DFT results

Calculations on K2Ag2ZrSe4 [C222] with r2SCAN+rVV10 yield a hydrostatic pressure coefficient of the energy gap of 21.6 meV/GPa, a calculated change in band gap per unit volumetric strain of -0.57 eV, a calculated V(∂E_g^dir/∂V) of 1.89 eV and an inverse volume compressibility of 26.6 GPa.
Calculations on the 121Sb Mössbauer spectrum of LaGeSb [No. 63] with r2SCAN+rVV10 yield a Sb IS vs. InSb of -0.97 mm/s, an eQV_zz(Sb) of 17.54 mm/s, a main component V_zz of the EFG tensor at Sb of -40.0 ×10²¹ V/m² and a η_Q(Sb) of 0.15.